First-principles data

[PBEsol+D3] In4TeSeS2 (P3m1) (remark: doubtful: it includes the strain energy of another functional's geometry): In₂SeS–In₂TeS mixing energy (P3m1 endmembers as reference) = 4.445 meV atom⁻¹